Computed values

crystal; system; theory; remark; log10 of the rate coefficient for crossing the barrier, in s⁻¹, at 100 °C; log10 of the rate coefficient for crossing the barrier, in s⁻¹, at 200 °C; log10 of the rate coefficient for crossing the barrier, in s⁻¹, at 300 °C; log10 of the rate coefficient for crossing the barrier, in s⁻¹, at 400 °C
amorphous SiO2 with a surface OH concentration of 4.1 per nm²; "reaction O-H* + O-MoCl4* → (O)2MoCl3* + HCl (later ligand exchange; following O-H* + MoCl5 → O-MoCl4* + HCl; the grafted Mo is bonded to one O and one OH of the surface), 1.45 nm² surface cell"; transition-state theory on HSE06-D3(BJ)//r2SCAN+rVV10; "r2SCAN+rVV10 missed its lab check on barriers; a higher saddle may lie on the way; one patch of a glass that a learned potential made; the products lie above the transition state"; 5.5; 6.9; 7.8; 8.4